Computed values

GW (G0W0@PBEsol) run on ordered KI0.5Br0.5 [P4/mmm, no. 123] finished: calculated minimum direct band gap = 5.398 eV
PBEsol run on AgCl [P63mc, no. 186] (remark: doubtful) finished: static dielectric constant = 6.8 [experimental value: AgCl (Fm-3m): static permittivity = 11.2 (293 K, at 10 kHz)]
MACE-MPA-0 (machine-learned potential) run on BaSrHfZrO6 [F-43m, no. 216] finished: atomic volume = 14.8 Å3/atom
SCAN run on SrZrO3 [P4mm, no. 99], 5 GPa finished: calculated VBM–CBM gap = 4.10 eV
GW (G0W0@LDA) run on ZrOTe [F-43m, no. 216] finished: calculated VBM–CBM gap = 0.91 eV
LDA run on 3R-MoS2 [R3m], +3.6% uniaxial strain along [11-20] finished: lowest zone-center optical phonon frequency (negative if imaginary) = 287.8 1/cm
HSE06 run on Cd2Zn3S4Se [R3m, no. 160] finished: calculated minimum direct band gap = 2.414 eV
rSCAN run on GaAl5P6 [Cm] (remark: doubtful: it includes the strain energy of another functional's geometry) finished: formation enthalpy = -0.72 eV/atom
PBEsol run on Nb2S2SeTe [P3m1, no. 156], P3m1 configuration, 23% heteroatomic pairs finished: calculated VBM–CBM gap = 0.00 eV
PET-OMAD-S (machine-learned potential) run on wurtzite InAs [P63mc] finished: shear modulus (VRH average) = 24.31 GPa, aggregate Young's modulus Y (VRH) = 63.16 GPa, elastic constant C11 = 86.51 GPa, elastic constant C12 = 39.99 GPa, elastic constant C13 = 29.89 GPa, elastic constant C33 = 98.69 GPa [experimental value: InAs (F-43m): shear modulus = 28 GPa, Young's modulus = 74 GPa]
PBE run on Mn2Ir5AlB2 [P4/mbm, no. 127] finished: atomic volume = 12.9 Å3/atom
EAM (force field) run on CoCu [P63/mmc, no. 194] finished: elastic constant C44 = 59.61 GPa, polycrystalline Poisson's ratio ν (Hill average) = 0.309, vL (polycrystal) = 5.162 km/s, transverse sound velocity vt of the polycrystalline aggregate = 2.712 km/s, Debye temperature ΘD from the average sound velocity = 401.2 K